DFT results

We ran HSE on SrN6 in Fddd and found that its computed band gap is 4.89 eV.

We ran GGA-PBEsol on ScNi2Si3 (scandium nickel silicide) in I4/mmm (under uniaxial strain of +1% in the [100] direction) and found that its computed band gap is 0.00 eV.

We ran SCAN on Pd6Te in R-3m and found that its computed band gap is 0.00 eV.

We ran HSE on HfMoSeTe3 in P-6m2 and found that its computed band gap is 0.00 eV.